## gas-phase dipolar dissociation e⁻ + Ru(NH2) → Ru⁺ + NH2⁻ + e⁻
PBE0-D3(BJ)//ωB97X-D3(BJ) results
remark: not checked against measurements; an atom's spin-orbit lowering may be too small
reaction threshold energy from thermochemistry at 0 K: 9.39 eV

## polar orthorhombic (Pca21) HfO2 with Mn on 6.25% of the cation sites and compensating vacancies on 3.12% of the O sites, stress-free, one quasi-random Hf30Mn2O62 cell, lowest unconstrained path found for polarization reversal in 32 formula units
HSE06 on r2SCAN+rVV10 geometries results
calculated band-gap energy (at the transition state): 3.7 eV

## amorphous Al2O3 with 7.2 OH per nm², reaction O-[C6H15Si]* + MoO2Cl2 → O-MoOCl2(O[C6H15Si])* at a full inhibitor layer of butyl(dimethylamino)dimethylsilane (bound by SiMe2(nBu)(NMe2) + H* → SiC6H15* + C2H7N; 2.7 per nm²), less one molecule per cell,, 1.11 nm² cell, gas at 10 Pa
transition-state theory on r2SCAN+rVV10 results
remark: not checked against measurements; an unconfirmed saddle; one patch of a glass that a learned potential made; the reference layer relaxed to a lower form; the slab has a lower form; with estimated vibrations
log10 of the frequency factor for reaction of the adsorbed molecule in s⁻¹ at 400 °C: 13.2
log10 of the rate constant from the adsorbed state in s⁻¹ at 400 °C: 3.7

## diffusion of the Si self-interstitial along the coincidence interface of B20 CoSi(001) with Ta-terminated WC-type TaN(0001), matched at 8:21 surface cells, rotated by 0°, TaN strained by -0.5% and -1.5%
RPBE results
remark: the same calculation in r2SCAN missed its lab check; an idealized interface; a path might leave an antisite behind; not relaxed in its magnetic state; the interface was relaxed in a higher electronic state
migration barrier along [100]: 1.77 eV
migration barrier along [010]: 1.77 eV

## an adlayer of atomic F on Si-terminated hexagonal MoSi2(10-11), 1.07 nm² cell
optB88-vdW//rev-vdW-DF2 results
remark: not checked against measurements; the surface itself rearranges
E_f per adsorbate at 3.7 nm⁻² (average, referenced to F2(g)): -4.00 eV
E_f per adsorbate at 7.5 nm⁻² (average, referenced to F2(g)): -4.04 eV
E_f per adsorbate at 11.2 nm⁻² (average, referenced to F2(g)): -4.05 eV

## Al3Sc (Pm-3m), free-standing 1.18 nm thick (111) film, 5 atomic layers, with 3.5 F atoms/nm² adsorbed in an ordered layer on the top face, 300 K, current along [10-1]
r2SCAN meta-GGA results
remark: not checked against measurements
ballistic conductance normalised to width: 4.80 G₀/nm
area-specific ballistic conductance G_bal/A: 0.316 ×10¹⁵ S/m²
ratio of ballistic conductance per cross-sectional area to that of the bulk: 0.552
σ/σ_bulk in the constant relaxation time approximation with τ = τ_bulk: 0.232
fraction of the adsorbate-free film's ballistic conductance along the same lattice direction: 0.928

## amorphous In-Ga oxide (In:Ga = 3:1), O atom (bonded to 4 In; 3.26 Å from the defect) (the lower in coupling of 2 such) at interstitial H (charge -1; as H on metal; nearest metals In at 1.8 Å, In at 1.9 Å, Ga at 2.8 Å, Ga at 3.0 Å and Ga at 3.7 Å)
LAK on r2SCAN geometries results
remark: such values missed their lab check; a learned potential made the glass; usually not the lowest form at this charge
¹⁷O quadrupolar coupling constant C_Q: 1.52 MHz

## an extra Au atom in amorphous Ta2N, relaxed from the largest voids, mean over sites
r2SCAN meta-GGA results
remark: a learned potential made the glass
QTAIM charge of Au at the equilibrium position: -1.18 e
volume assigned to gold at rest by Bader partitioning of the charge density: 21.3 Å^3
magnetic moment of Au at its equilibrium site: 0.0 μB
first-neighbour distance of the Au atom at its local energy minimum: 2.54 angstrom

## amorphous Ga-Zn-O with Ga:Zn = 1:5, Zn atom (bonded to 4 O; 3.75 Å from the defect) at interstitial H (charge -1; as a hydroxyl; nearest metals Zn at 2.4 Å, Zn at 2.4 Å, Zn at 2.6 Å, Zn at 2.6 Å and Zn at 3.3 Å)
r2SCAN meta-GGA results
remark: not checked against measurements; a learned potential made the glass; it may ionize in a larger cell; metals trap two of the electrons, and in HSE06 such forms are almost never as stable as charge +1; includes a lasting rearrangement of the glass; without the cell's charged background, about 0.2 eV higher per unit of positive charge; with the core hole its sign may differ
Zn 1s BE shift (initial state only) vs. mean Zn BE of the defect-free film: -0.48 eV
initial-state Zn 1s core-level binding energy shift relative to the same atom in the defect-free structure: 0.00 eV

## amorphous SiO2 with 4.1 OH per nm², reaction O-H* + SiH(NMe2)3 → O-SiH(NMe2)2* + HNMe2 (SiH(NMe2)3 = tris(dimethylamino)silane), 1.45 nm² cell, gas at 10 Pa
transition-state theory on optB88-vdW//r2SCAN+rVV10 results
remark: r2SCAN+rVV10 missed its lab check on sticking probabilities; one patch of a glass that a learned potential made; the slab has a lower form
Arrhenius activation energy of the reaction from the adsorbed state at 250 °C: 0.74 eV
log10 of the rate constant from the adsorbed state in s⁻¹ at 250 °C: 5.2
base-10 logarithm of the reverse rate coefficient in s⁻¹ at 250 °C: 3.3
log10 of the reactive sticking probability at 250 °C: -1.2

## a free-standing (100) film of 6 cation layers cut from non-polar orthorhombic (Pbcn) Hf0.5Zr0.5O2, indexed on a 4.9 × 5.7 × 5.2 Å cell, Hf and Zr in alternate planes, at +3% biaxial strain, bare
one-shot HSE06 on r2SCAN+rVV10 orbitals and geometries results
remark: this method missed its lab check; the k-mesh can miss a band edge
E_vac − E_VBM(bulk) averaged over both surfaces: 8.69 eV

## antimony–cesium neutral-atom pair in isolation, lowest electronic state found, head-on collision, by centre-of-mass energy
scalar-relativistic r2SCAN results
remark: not checked against measurements
classical turning point at 1000 eV: 0.747 angstrom
classical turning point at 3000 eV: 0.536 angstrom

## interstitial O at the 104° (2 -3 5)/(-1 0 -1) asymmetric grain boundary in MnP-type NiSi, site ranked 80 of 156 from the most stable by a learned potential, 0.79 solute atoms per nm²
DFT (PBEsol) results
remark: not checked against measurements; may depend on the cell's size
ΔE_seg relative to the lowest-energy bulk site in NiSi (negative values favor segregation): -0.39 eV

## gas-phase reaction CoCp(C2Me2)(CO) → CoCp(C2Me2) + CO, C2Me2: 2-butyne
a collision-limit estimate on PBE0-D3(BJ) results
remark: not checked against measurements; a ground state's spin is unsure
log10 of the upper-bound first-order rate constant (s⁻¹) in the high-pressure limit at 200 °C: 10.0
log10 of the upper-bound first-order rate constant (s⁻¹) in the high-pressure limit at 300 °C: 11.5
log10 of the upper-bound first-order rate constant (s⁻¹) in the high-pressure limit at 400 °C: 12.5

## CH3C(CH2)C(C)CH2* + O* → CH2C(C)C(CH2)CH2* + OH* on Ru(10-15)
r2SCAN+rVV10//rev-vdW-DF2 results
remark: the same calculation in rev-vdW-DF2 missed its lab check; the barrier may be too low, as DFT didn't follow the whole path
barrier height from the separately adsorbed reactants: 1.76 eV

## CH3C(C)O(ads) on Mo(110)
RPBE//rev-vdW-DF2 results
remark: the same calculation in rev-vdW-DF2 missed its lab check
reaction energy to form it from the gases CH4, H2O and H2: 2.96 eV

## gaseous Al(Me-amd)⁻, doublet, anion of: (N,N'-dimethylacetamidinato)aluminium
ωB97X-D3(BJ) results
remark: the ion is at best metastable
ZPVE: 3.499 eV

## a-InGaZnO (In:Ga:Zn = 1:2:1), H atom (neighbours Ga at 1.65 Å (which has 3 O), In at 1.84 Å (5 O); nearest O at 2.53 and 2.54 Å) at an O vacancy holding one H (charge +1; as H on metal; the missing O was bonded to 1 In and 2 Ga; nearest metals Ga at 1.8 Å, In at 1.9 Å, Ga at 2.2 Å, Ga at 3.6 Å and Ga at 3.7 Å)
LAK on r2SCAN geometries results
remark: such values missed their lab check, which had only other elements; a learned potential made the glass; includes a lasting rearrangement of the glass
²H C_Q: 0.092 MHz
asymmetry parameter of the nuclear quadrupole interaction: 0.28

## titanium carbide (TiC) (Fm-3m), platinum interstitial defect (Pt_i)
optB86b-vdW on r2SCAN geometries results
remark: not checked against measurements; it pushes an atom of C off its site
Pt defect formation energy (reference: elemental bulk Pt): 6.90 eV

## polar orthorhombic (Pca21) ZrO2 with uncompensated vacancies on 4.69% of the O sites, stress-free, Zr32O61 cell, single domain, axis 1 the long one and 3 along the polarization as counted from fluorite
DFT (PBEsol) results
remark: not checked against measurements
C44: 81 GPa
C55: 86 GPa
C66: 121 GPa

## H-covered diamond(111), reaction H(g) + H* → H2(g) (abstraction by a radical) at a surface C atom, 0.88 nm² cell
HSE06-D3(BJ)//r2SCAN+rVV10 with a ωB97M-V cluster correction results
remark: not checked against measurements
binding energy before reaction (negative if bound): 0.09 eV
reaction energy from separated reactants to separated products: -0.05 eV
energy of reaction from isolated reactants to adsorbed products, before any product desorbs: -0.12 eV
product desorption energy: 0.07 eV

## BCl3/Si(100) adsorption system, bare p(2×2) substrate with buckled dimers, coverage 0.85 per nm², intact
r2SCAN+rVV10 results
remark: at best metastable, as a reacted form is lower in r2SCAN+rVV10
deformation energy of the surface: 0.15 eV
adsorbate deformation energy: 1.29 eV
ΔE_int of the deformed adsorbate and slab: -2.55 eV
nonlocal dispersion contribution to the adsorption energy: -0.29 eV
change in zero-point energy upon adsorption: -0.01 eV
highest harmonic wavenumber of the adsorbate: 726 cm^-1

## a-InGaZnO (In:Ga:Zn = 5:1:6), O atom (bonded to 1 In and 3 Zn; 3.87 Å from the defect) at interstitial H (charge +1; as a hydroxyl; nearest metals Zn at 2.4 Å, Zn at 2.4 Å, In at 2.5 Å, Zn at 2.8 Å and In at 2.9 Å)
LAK on r2SCAN geometries results
remark: such values missed their lab check; a learned potential made the glass
¹⁷O quadrupolar coupling constant C_Q: 1.49 MHz

## Al0.67Sc0.33N:Zn (layered hexagonal, planarity enforced, Zn = 6.25% of cations, compensating V_N = 2.08% of N sites), stress-free, one quasi-random Al29Sc16Zn3N47 cell
r2SCAN+rVV10 results
cell volume per cation: 22.04 Å^3
unit-cell c/a ratio: 1.243